ZrRhAg2 intermetallic [#139] was studied in HSE, where its calculated band-gap energy equals 0.00 eV.

A (101)-oriented surface of RhCu5 intermetallic [#123] (10.0 Å thick film) was studied in optPBE-vdW, where its calculated band-gap energy equals 0.00 eV.

A (100) slab of magnesium tantalum nitride Mg2TaN3 (~10 Å slab cut parallel to {11-20} of the hexagonal parent structure, with Ca occupying the outermost Mg sites) was studied in HISS, where its calculated band-gap energy equals 2.92 eV.

A (110)-oriented surface of Y2RhPd intermetallic [#225] (9.7 Å thick film) was studied in DFT-LDA, where its calculated band-gap energy equals 0.00 eV.

Within r²SCAN, BaIr [Pnma] is found to have a calculated band-gap energy of 0.00 eV.

Within HSEsol, a (100)-oriented surface of yttrium palladium germanide Y2PdGe [#11] (10.8 Å thick film) is found to have a calculated band-gap energy of 0.00 eV.

A (11-20)-oriented surface of manganese rhodium germanide Mn2Rh3Ge [#164] (8.5 Å thick film) was studied in HSE, where its calculated band-gap energy equals 0.00 eV.

Within HSE12s+SOC, the (101) surface of V5W4Ru [P4/mmm] (8.9 Å film) is found to have a calculated band-gap energy of 0.00 eV.

A (100)-oriented surface of barium gold selenide Ba2AuSe [#63] (11.3 Å thick film) was studied in r2SCAN+D3(BJ)+SOC, where its calculated band-gap energy equals 0.00 eV.

Within N12, a (101)-oriented surface of Ge1 N1 Sc3 [#127] (7.1 Å thick film) is found to have a calculated band-gap energy of 0.00 eV.

A (101)-oriented surface of zirconium nitride Zr2N [#141] (8.1 Å thick film) was studied in r²SCAN, where its calculated band-gap energy equals 0.00 eV.

Within PBE0-1/3, ordered Sn2HgS1.5Te1.5 [#6] is found to have a calculated band-gap energy of 1.75 eV.

Within MS0, a (0001)-oriented surface of PdAu3 intermetallic [#194] (9.4 Å thick film) is found to have a calculated band-gap energy of 0.00 eV.

The (101) surface of PtCu4 [I4/mmm] (10.8 Å film) was studied in HSE, where its calculated band-gap energy equals 0.00 eV.

Within GGA-PBEsol, a (001)-oriented surface of AgAuCuSn intermetallic [#11] (10.4 Å thick film) is found to have a calculated band-gap energy of 0.00 eV.

the manganese titanium selenide Mn2TiSe4 [#2] was studied in PBEsol+DMFT, where its calculated band-gap energy equals 0.00 eV.